DFT results

* N on O's site in amorphous In-Ga-Zn oxide (In:Ga:Zn = 3:1:1), at an O site originally bonded to In at 2.03 Å, In at 2.06 Å, In at 2.09 Å: HSE06 (remark: a learned potential made the glass; not checked against measurements, and a related check on crystals missed; the RPA puts such levels lower in energy; one site in one model) (+1/-1) charge transition level below the CBM 0.17 eV
* peroxide defect formed by hole self-trapping (charge state +2) in amorphous In-Ga-Zn-O (In:Ga:Zn = 4:1:1), within a few Å of an O site at E<sub>V</sub>, initially d(O–Zn) = 1.91, 1.91 Å and d(O–In) = 2.12 Å: HISS (remark: a learned potential made the glass; not checked against measurements, and a related check on crystals missed; one site in one model) (+2/0) charge transition level below the CBM 1.72 eV, (+2/0) charge transition level above the VBM 1.38 eV